DFT results

W2TiVO8 (Immm), -1.2% biaxial strain in the (001) plane by PET-OMat-S (machine-learned potential) (remark: not the ground state; doubtful: it relaxed to a cell whose proportions differ from the given one's by over 8%) -> elastic strain energy 5.479 meV atom⁻¹, mean in-plane stress (negative in compression) -6.503 GPa
GeSiN2O (Cm, No. 8), ε_[100] = -1%, uniaxial by DFT-PBE -> elastic strain energy 0.830 meV atom⁻¹, tension-positive uniaxial stress -1.804 GPa
Al2PAs (R3m), +3% biaxial strain in the (0001) plane, other dimensions held by DFT-PBEsol -> elastic strain energy 21.95 meV atom⁻¹, mean in-plane stress (negative in compression) 5.138 GPa
Si2N2O (Cmc21, No. 36), biaxially strained by -3% in the (010) plane, cell otherwise fixed by DFT-r2SCAN -> elastic strain energy 24.37 meV atom⁻¹, mean in-plane stress (negative in compression) -11.06 GPa
Zn2SiO4 phase II, -1% (001) biaxial strain by rigid-ion Morse (force field) -> elastic strain energy 0.664 meV atom⁻¹, mean in-plane stress (negative in compression) -0.908 GPa
PbSc2B2O7 (R32, No. 155), +2% [0001] uniaxial strain, lateral dimensions fixed by PET-OMAD-S (machine-learned potential) -> elastic strain energy 2.099 meV atom⁻¹, tension-positive uniaxial stress 2.006 GPa
YIn2Cu3O6 (C2/m), +1.2% uniaxial strain along [001] by PET-OMAD-S (machine-learned potential) -> elastic strain energy 0.719 meV atom⁻¹, tension-positive uniaxial stress 1.403 GPa
AgCuAl2 (R3m), +1% biaxial strain in the (11-20) plane by PET-MAD-S 1.6 (machine-learned potential) -> elastic strain energy 1.457 meV atom⁻¹, mean in-plane stress (negative in compression) 1.567 GPa
Li2CaGeO4 (I-42m, No. 121), biaxially strained by -1.5% in the (001) plane, cell otherwise fixed by SevenNet-l3i5 (machine-learned potential) -> elastic strain energy 4.066 meV atom⁻¹, mean in-plane stress (negative in compression) -3.960 GPa
Mo2PtAg (Pmm2, No. 25), ε_[010] = -2.4%, uniaxial by PET-OMat-S (machine-learned potential) -> elastic strain energy 8.733 meV atom⁻¹, tension-positive uniaxial stress -7.421 GPa
HfZrN2Br2, isolated sheet, uniaxially strained in-plane by +1.5%, normal to a shortest lattice vector by PET-MAD-S 1.6+D3(BJ) (machine-learned potential) -> elastic strain energy 1.636 meV atom⁻¹, σ_2D (uniaxial, tensile positive) 1.851 N/m
Sn2Ge3Si3 (Cm), -0.8% uniaxial strain along [001] by DFT-PBE -> elastic strain energy 0.538 meV atom⁻¹, tension-positive uniaxial stress -0.749 GPa
ZrTi3O8 (P2/m, No. 10), biaxially strained by -3% in the (010) plane, cell otherwise fixed by GFN1-xTB (tight binding) -> elastic strain energy 21.15 meV atom⁻¹, mean in-plane stress (negative in compression) -12.30 GPa
AuBe5-type HfNi5, shear strain of +3% between the [110] and [001] directions by DFT-PBEsol -> elastic strain energy 3.633 meV atom⁻¹, shear stress 3.272 GPa
In6GaAlN8 (Pm), -1.5% biaxial strain in the (001) plane by SevenNet-l3i5+D3(BJ) (machine-learned potential) -> elastic strain energy 5.595 meV atom⁻¹, mean in-plane stress (negative in compression) -4.197 GPa
WMo3Ru12 (Pmm2, No. 25), -3% [001] uniaxial strain, lateral dimensions fixed by PET-OMat-S (machine-learned potential) -> elastic strain energy 16.18 meV atom⁻¹, tension-positive uniaxial stress -13.87 GPa